DFT results

Calculations on the (100) surface of CaIrCoSi2 (I-4m2) (5.9 Å film) with HSEsol (remark: doubtful: it includes the strain energy of another functional's geometry) yield a surface energy σ of 2.17 J m-2.
With HSE06, we obtain for Mg4CdHgZn2Se8 (#6) a volume per atom of 26.2 Å^3/atom.
With PET-OMAD-S (machine-learned potential), we obtain for K substituting for W in WAlO4 (Cmmm) (1 in 4) a substitution energy E_sub of 5.06 eV.
Calculations on AlGa2Se3 (#2) with HSE06+D3(BJ) (remark: doubtful) yield an electron effective mass m* of 0.39 mₑ.
With r2SCAN, we obtain for O substituting for N (next to 3 V and 3 Zr) in Zr2Ti2VN5 (R3m) (1 in 20) (remark: doubtful: it includes the strain energy of another functional's geometry) a substitution energy E_sub of -2.00 eV.
Calculations on a Ge-on-Ga substitution (Ge_Ga) in Zr2InGa2 (#127) (1 out of 12) with r²SCAN+SOC yield an electronic DOS in a window of about ±0.4 eV centered on the Fermi energy of 0.483 states/eV per atom.
Calculations on the (11-20) surface of HfZr2N (R-3m) (6.4 Å film) with PBEsol yield a surface energy σ of 2.11 J m-2.
Calculations on a (110)-oriented surface of AuCu4 (#87) (thickness t = 12.4 Å) with PET-OMat-S (machine-learned potential) yield a surface energy σ of 1.53 J m-2. Experiment gives Cu0.8Au0.2 (alloy) a mean surface energy of 1.16 J/m² (1123 K).
Calculations on a neutral Pd vacancy (site 4 of 4) in TaPd9Ga2 (P4/mmm) (48-atom cell, from the pure elements) with BEEF-vdW (remark: doubtful: it includes the strain energy of another functional's geometry) yield a formation energy of 1.38 eV.
With r²SCAN-L, we obtain for MgYPt2 (#225) an electronic DOS in a window of about ±0.2 eV centered on the Fermi energy of 0.464 states/eV per atom and an average Fermi velocity of 7.624 10⁵ m/s.
With PBEsol, we obtain for the (001) surface of CaAlF6 (Fm-3m) (4.0 Å film) a work function φ of 8.91 eV.
Calculations on Sc3RuPd2 (P4/mmm) with PET-OMAD-S (machine-learned potential) (remark: without LO-TO splitting) yield a highest-frequency Γ mode without LO–TO splitting of 298 cm-1.